Simulation summary

At the HSE06 hybrid DFT level, TiSiC2 (space group P3m1) shows a calculated band gap of 1.7 eV.

According to r2SCAN meta-GGA, bcc elemental iron has a bulk modulus of 170 GPa. When it is measured, the bulk modulus is 173 GPa (single crystal, from single-crystal elastic constants).

According to GGA-PBEsol, PdTiSi$_{2}$ (100) (space group No. 31) (3.9 Å thin film) has a density of states within about 0.2 eV of the Fermi level of 0.684 states/eV per atom.

According to GGA-PBEsol, a neutral Si-on-Ti antisite in TiTaSi4 (space group Amm2) (30-atom cell) has a density of states within about 0.4 eV of the Fermi level of 0.361 states/eV per atom.

At the SevenNet-l3i5+D3(BJ) (machine-learned potential) level, ordered Hf$_{0.6}$Zr$_{0.4}$S$_{2}$ (space group No. 12) shows a shear modulus (Hill average) of 27.80 GPa, a Young's modulus (Hill average) of 69.02 GPa and a Poisson's ratio (Hill average) of 0.241.

According to r2SCAN+D3(BJ), the (100) surface of In2PAs (space group Pmn21) (8.6 Å film) has an ionization energy of 5.3 eV.

At the DFT-LDA level, a sheet of BN (space group P-6m2) (3 layers) shows an electron affinity of 1.8 eV. In experiments on BN (cubic, F-43m), the electron affinity is -0.3 eV.

According to SevenNet-l3i5 (machine-learned potential), NiCo$_{5}$Ru (space group No. 8) has a bulk modulus of 207 GPa.